DFT results

| Compound | Case | Method | Remark | C_Q(¹¹⁵In) [MHz] | Asymmetry parameter of the nuclear quadrupole interaction |
|---|---|---|---|---|---|
| a-InGaZnO4 at a low density of 5.24 g/cm³ | In atom (with a share of the trapped electrons; neighbours O at 2.04, 2.13 and 2.22 Å; nearest metal In at 2.78 Å; 2.87 Å from the defect) at interstitial H (charge -1; as a hydroxyl; nearest metals Zn at 2.3 Å, Zn at 2.6 Å, In at 2.9 Å, In at 3.0 Å and In at 3.3 Å) | r²SCAN | such values missed their lab check, which had only other elements; a learned potential made the glass; metals trap two of the electrons, and in HSE06 such forms are almost never as stable as charge +1 | -373 | 0.85 |
| In-Ga-Zn oxide (amorphous, 5:1:3 metal atomic ratio) | In atom (bonded to 5 O; 3.44 Å from the defect) at an O vacancy holding one H (charge +1; as H on metal; the missing O was bonded to 3 In and 1 Zn; nearest metals In at 2.0 Å, In at 2.2 Å, Zn at 2.2 Å, In at 2.7 Å and In at 3.5 Å) | r²SCAN | such values missed their lab check, which had only other elements; a learned potential made the glass | -117 | 0.24 |